According to r²SCAN, an added O atom (bonded to 1 Al at 1.82 Å and 3 W at 2.02 to 2.36 Å; 1.3 Å outside the electrode's outer plane) at interstitial O (1.3 Å outside the electrode's outer plane) in a stack of W(110)/a-Al2O3/W(110) stack with 6.2 extra O atoms per nm² (remark: one small model of the interface; the stack has a lower, rebuilt form) has a q_Bader(O) in the ground state of -1.36 e.

At the r²SCAN level, Hf on Al's site next to interstitial H in rhombohedral LaAlO3 in R-3c (charge 0, atom: O with 1 Al at 1.85 Å, 1 Hf at 2.02 Å and 4 La at 2.55 to 3.00 Å, 2.0 Å from the defect) shows an O Bader charge q (ground state) of -1.45 e and an O Bader charge variation ΔQ with respect to the perfect lattice of 0.10 e.

At the r2SCAN on r2SCAN+rVV10 geometries level, a surface O atom (bonded to Si, and to Ti of the adsorbate; 0.2 Å below the adsorbate-free surface's top heavy atom) beside the adsorbed product of the step O-Ti(C5Me5)(OMe)2* + O3 → O-Ti(OMe)2(C5Me5O3)* (earlier: Ti(C5Me5)(OMe)3 binds at O-H and loses OMe as MeOH) on α-cristobalite SiO2(101) slab with single (Q3) silanols at a coverage of 4.9 nm⁻² (coverage 0.61 per nm²) (remark: the product may have lower forms) shows a ground-state q_Bader(O) of -1.41 e and a QTAIM charge of O in the presence of the core hole, including the hole's charge of -0.83 e.

According to r2SCAN on r2SCAN+rVV10 geometries, an O atom (bonded to C, and to 2 Hf of the surface) of intact adsorbed Mo(CO)6 on HfO2(001) (monoclinic, clean surface) (coverage 0.95 per nm²) (remark: the surface is metastable, as it has a lower form; a bond of the surface opens) has a ground-state q_Bader(O) of -1.31 e, a QTAIM charge of O in the presence of the core hole, including the hole's charge of -0.79 e and a number of electrons gained by the adsorbate on core-hole formation from Bader analysis, which overestimates the charge transfer of 0.26.

At the r2SCAN on r2SCAN+rVV10 geometries level, an O atom (bonded to Mo; accepting 2 H bonds from O; one of 2 alike) of intact adsorbed MoO2Cl2 on AlN(0001), with OH on three in four of the top Al atoms and H2O on the rest (coverage 1.00 per nm²) (remark: the slab has an unscreened polarization field; the surface is metastable, as it has a lower form; less sure, as electrons probably drifted into a level that the hole pulls down) shows a QTAIM charge of O in the presence of the core hole, including the hole's charge of -0.60 e and a number of electrons gained by the adsorbate on core-hole formation from Bader analysis, which overestimates the charge transfer of 0.23.

According to r²SCAN, the Zr-Zr pair (Zr_Y–Zr_Y) in cubic yttria in Ia-3, cubic (charge 0, on the Y site with 6 O at 2.25 to 2.33 Å) has an atoms-in-molecules (AIM) charge of one oxygen atom 1.3 Å from the defect's center of -1.42 e, an atoms-in-molecules (AIM) charge of one oxygen atom 2.6 Å from the defect's center of -1.44 e, an average partial charge from Bader analysis of 2 oxygen atoms 2.8 Å away from the defect center of -1.44 e, an average partial charge from Bader analysis of 3 oxygen atoms 2.9 Å away from the defect center of -1.44 e, an atoms-in-molecules (AIM) charge of one yttrium atom 3.0 Å from the defect's center of 2.20 e and an atoms-in-molecules (AIM) charge of one oxygen atom 3.3 Å from the defect's center of -1.45 e.

According to r2SCAN on r2SCAN+rVV10 geometries, an O atom (bonded to S, and to Zr of the surface) of intact adsorbed MeSO3H on hydroxylated monoclinic ZrO2(-111) surface (4.5 bridging OH/nm²) (coverage 0.75 per nm²) (remark: at best metastable, as a reacted form is lower; a bond of the surface opens) has a ground-state q_Bader(O) of -1.37 e, a QTAIM charge of O in the presence of the core hole, including the hole's charge of -0.78 e and a number of electrons gained by the adsorbate on core-hole formation from Bader analysis, which overestimates the charge transfer of 0.14.

At the r²SCAN level, the F-Y pair (F_O–Y_Hf) in HZO in Pc, monoclinic (polar orthorhombic phase, Hf and Zr in alternate (001) planes, charge 0, on the O site with 2 Hf at 2.04 to 2.13 Å and 1 Zr at 2.17 Å) shows an atoms-in-molecules (AIM) charge of one oxygen atom 2.3 Å from the defect's center of -1.33 e, an atoms-in-molecules (AIM) charge of one oxygen atom 2.4 Å from the defect's center of -1.35 e, an atoms-in-molecules (AIM) charge of one oxygen atom 2.5 Å from the defect's center of -1.33 e, an average partial charge from Bader analysis of 2 oxygen atoms 2.8 Å away from the defect center of -1.35 e, an atoms-in-molecules (AIM) charge of one oxygen atom 3.0 Å from the defect's center of -1.36 e and an atoms-in-molecules (AIM) charge of one zirconium atom 3.0 Å from the defect's center of 2.67 e.